When monoclinic Y3Te2S2 (space group C2/m) is calculated with r2SCAN, from the Fermi surface, the average plasma frequency ω_p is 2.86 eV.
When Pd5Pt2 (space group C2/m) is calculated with r2SCAN+rVV10, the elastic shear modulus is 61 GPa and the tensile modulus is 167 GPa.